HSE06 run on a Si dangling bond (backed by two N and one O) with added F near the interface of Si4O5N2 on Si(001), 1.9 Å into the amorphous Si4O5N2 from interface 1 (remark: one site in one model; the site was built around H, so may be tight; a lower structure may be missing; not checked against measurements) finished: binding energy (positive if bound) relative to interstitial F 4.7 Å into the amorphous Si4O5N2 (Fermi level at the VBM of Si) = 2.62 eV, binding energy (positive if bound) relative to interstitial F 4.7 Å into the amorphous Si4O5N2 (Fermi level at mid-gap of Si) = 2.62 eV, binding energy (positive if bound) relative to interstitial F 4.7 Å into the amorphous Si4O5N2 (Fermi level at the CBM of Si) = 2.62 eV